Simulation summary

crystal & symmetry & theory & lowest optical phonon at the zone centre (negative if imaginary) [cm⁻¹] \\
\hline
Fe$_{6}$NO & R$\bar{3}$, No. 148 & SevenNet-l3i5 (machine-learned potential) & 57.61 \\